DFT results

an adatom of F on free-standing monolayer MoS2 (2H) under 4% biaxial tension / HSE06 (remark: depends on the cell's size; not checked against measurements) / binding energy of the free neutral atom to the sheet (positive if bound) 1.18 eV